formula, symmetry, case, method, remark, κ_lat at 300 K with the defect modeled as a pure force-constant perturbation [W/(m K)]
3C-silicon carbide, F-43m, "Ca_{Si} center, defect density 1e20 cm-3, +1 charge state, 3 unpaired spins, electron-phonon scattering not included", PBEsol (partly with r2SCAN force constants) + T-matrix and Boltzmann transport, "the same calculation in r2SCAN missed its lab check on dopants that give free carriers; the defect's scattering is probably a little low; leaves out scattering by the defect's spin or reorientation; may not be converged in the phonon mesh; from a small supercell, whose images affect the defect strongly", 180